DFT results

Formula  Symmetry  Case  experimental value  Theory  Remark  Computed band gap [eV]
HfS3Se3SnZr  Cm, monoclinic  on the lattice of HfZrTiS3Se3  -  HSE06+D3(BJ)  -  0.88
GaMg3N3  P63/mmc, hexagonal  -  -  r²SCANh  -  1.06
GeHfSeTe3  Cmc21, orthorhombic  at 4 GPa  -  WC  doubtful: the gap is so narrow that the bands may be crossed or inverted  0.06
magnesium orthogermanate (Mg2GeO4)  I-42d, tetragonal  on the lattice of Mg2SiO4  Mg2GeO4 (spinel, Fd-3m): optical gap = 5.1 eV (film, spectroscopic ellipsometry)  r²SCAN  -  4.33
As4Ba3Bi  Immm, orthorhombic  -  -  HISS  -  0.00
Bi3Li4SbSr4  I4mm, tetragonal  -  -  PBEsol  -  0.60
Hg3S4Se2Zn3  P3m1, trigonal  -0.75% uniaxial strain along [11-20]  -  HSE06  -  0.71
CSSeY4  Imma, orthorhombic  -  -  r²SCAN  -  0.00